Simulation summary

compound  space group  functional  result
Tl2AuF8  C2/m  r2SCAN meta-GGA  modulus of the Au atomic spin moment with SO coupling 0.55 μ_B
W2CoIr  P4/mmm  r2SCAN meta-GGA  modulus of the Co atomic spin moment with SO coupling 1.01 μ_B
Ni2Pt5Cu2  C2/m  r2SCAN meta-GGA  modulus of the Ni atomic spin moment with SO coupling 0.93 μ_B; net spin moment with SOC 2.92 μB per formula unit
MgW2O6  Pmn21  r2SCAN+U  modulus of the W atomic spin moment with SO coupling 0.38 μ_B
Pd3Pt  Pmm2  r2SCAN meta-GGA  modulus of the Pd atomic spin moment with SO coupling 0.32 μ_B; modulus of the Pt atomic spin moment with SO coupling 0.31 μ_B; net spin moment with SOC 1.22 μB per formula unit
Mn2Co4GaSn  R-3m  r2SCAN meta-GGA  modulus of the Mn atomic spin moment with SO coupling 3.17 μ_B; modulus of the Co atomic spin moment with SO coupling 1.02 μ_B; net spin moment with SOC 9.79 μB per formula unit
CaEuSb  I4/mmm  r2SCAN+rVV10  modulus of the Eu atomic spin moment with SO coupling 6.93 μ_B
Hf3Ti2In3  P6_3/mcm  r2SCAN meta-GGA  modulus of the Ti atomic spin moment with SO coupling 0.71 μ_B
CuSn(PO4)2  P2_1/m  r2SCAN meta-GGA  modulus of the Cu atomic spin moment with SO coupling 0.71 μ_B
HfCo2RuB  P4/mmm  r2SCAN meta-GGA  modulus of the Co atomic spin moment with SO coupling 0.91 μ_B
Tl2PbNpF8  I-4m2  r2SCAN+U  modulus of the Np atomic spin moment with SO coupling 2.53 μ_B; net spin moment with SOC 2.88 μB per formula unit
ScNpBr6  C2/m  r2SCAN+rVV10  modulus of the Np atomic spin moment with SO coupling 3.61 μ_B; net spin moment with SOC 3.88 μB per formula unit
Hf4Co  I4/m  r2SCAN meta-GGA  modulus of the Co atomic spin moment with SO coupling 1.49 μ_B; net spin moment with SOC 1.49 μB per formula unit
CsRb2UCl6  P2_1/c  r2SCAN+U  modulus of the U atomic spin moment with SO coupling 2.61 μ_B; net spin moment with SOC 2.90 μB per formula unit
MnNb2Te6  C2/m  r2SCAN+rVV10  modulus of the Mn atomic spin moment with SO coupling 3.50 μ_B
UFeGeN  P4/nmm  r2SCAN meta-GGA  modulus of the U atomic spin moment with SO coupling 1.02 μ_B; modulus of the Fe atomic spin moment with SO coupling 2.73 μ_B; net spin moment with SOC 3.74 μB per formula unit
Hf6FeTe2  P-62m  r2SCAN meta-GGA  modulus of the Fe atomic spin moment with SO coupling 1.25 μ_B; net spin moment with SOC 0.73 μB per formula unit
Fr2KRuF6  Fm-3m  r2SCAN meta-GGA  modulus of the Ru atomic spin moment with SO coupling 0.64 μ_B; net spin moment with SOC 0.99 μB per formula unit
Hf3Zr3MnTe2  P-62m  r2SCAN meta-GGA  modulus of the Mn atomic spin moment with SO coupling 2.57 μ_B; net spin moment with SOC 2.57 μB per formula unit
TiTaVRh  P4mm  r2SCAN meta-GGA  modulus of the V atomic spin moment with SO coupling 0.90 μ_B
WNiPd4  C2/c  r2SCAN meta-GGA  modulus of the Ni atomic spin moment with SO coupling 0.00 μ_B; net spin moment with SOC 0.00 μB per formula unit
Sc6Co5Pt  Cmmm  r2SCAN meta-GGA  modulus of the Sc atomic spin moment with SO coupling 0.33 μ_B; modulus of the Co atomic spin moment with SO coupling 1.26 μ_B; net spin moment with SOC 1.79 μB per formula unit
RaLaCrTiO6  F-43m  r2SCAN+U  modulus of the Cr atomic spin moment with SO coupling 2.38 μ_B
Na4AgTeO6  C2/c  r2SCAN meta-GGA  modulus of the Ag atomic spin moment with SO coupling 0.41 μ_B; net spin moment with SOC 1.00 μB per formula unit
Li2AmO3  Cmmm  r2SCAN meta-GGA  modulus of the Am atomic spin moment with SO coupling 4.50 μ_B; net spin moment with SOC 4.85 μB per formula unit
Fr2KCrH6  Fm-3m  r2SCAN meta-GGA  modulus of the Cr atomic spin moment with SO coupling 2.21 μ_B
Tl4CaPu3O12  Im-3m  r2SCAN meta-GGA  modulus of the Pu atomic spin moment with SO coupling 1.82 μ_B; net spin moment with SOC 5.64 μB per formula unit
Ce3NiPt2InSn2  Amm2  r2SCAN meta-GGA  modulus of the Ce atomic spin moment with SO coupling 0.88 μ_B
VMnCoPt  Pmmm  r2SCAN meta-GGA  modulus of the V atomic spin moment with SO coupling 1.86 μ_B; modulus of the Mn atomic spin moment with SO coupling 3.44 μ_B; modulus of the Co atomic spin moment with SO coupling 1.55 μ_B; net spin moment with SOC 2.81 μB per formula unit
Cs2BaPu2O7  I4/mmm  r2SCAN+U  modulus of the Pu atomic spin moment with SO coupling 2.47 μ_B
FeTiIrO6  P-31c  r2SCAN+U  modulus of the Fe atomic spin moment with SO coupling 3.97 μ_B; modulus of the Ir atomic spin moment with SO coupling 0.60 μ_B; net spin moment with SOC 3.22 μB per formula unit
Sr2CdIrO6  P2_1/c  r2SCAN meta-GGA  modulus of the Ir atomic spin moment with SO coupling 1.10 μ_B; modulus of the O atomic spin moment with SO coupling 0.16 μ_B